Calculated properties

Within HSE06 + spin-orbit coupling, electron carriers in rhombohedral tungsten disulfide is found to have a Seebeck coefficient at 900 K (doping 1e+18 per cm³) of -721 μV/K, a Seebeck coefficient at 900 K (doping 1e+19 per cm³) of -523 μV/K, a Seebeck coefficient at 900 K (doping 1e+20 per cm³) of -330 μV/K and a Seebeck coefficient at 900 K (doping 1e+21 per cm³) of -157 μV/K.